DFT results

| Crystal | Theory | Remark | Result |
|---|---|---|---|
| the reaction MoO2Cl2* + BH2* → MoO2Cl* + BH2Cl* on Mo(110) | harmonic transition-state theory on r2SCAN+rVV10//rev-vdW-DF2 | the same calculation in rev-vdW-DF2 missed its lab check on barriers; no saddle was found on the path | log10 of the forward rate constant in s⁻¹ (200 °C, per site at unit coverages) -0.2; log10 of the forward rate constant in s⁻¹ (300 °C, per site at unit coverages) 2.1; log10 of the forward rate constant in s⁻¹ (400 °C, per site at unit coverages) 3.7; log10 of the backward rate constant in s⁻¹ (300 °C, per site at unit coverages) 8.4 |
| the reaction CH2NH* → CH2* + NH* on Mo/N-terminated β-Mo2N(001) | harmonic transition-state theory on optB88-vdW//rev-vdW-DF2 | the same calculation in rev-vdW-DF2 missed its lab check on barriers | log10 of the forward rate constant in s⁻¹ (200 °C) -2.7; log10 of the forward rate constant in s⁻¹ (300 °C) 0.2; log10 of the forward rate constant in s⁻¹ (400 °C) 2.2; log10 of the backward rate constant in s⁻¹ (300 °C, per site at unit coverages) -3.9; log10 of the reaction probability per collision from the gas (300 °C) 0.0 |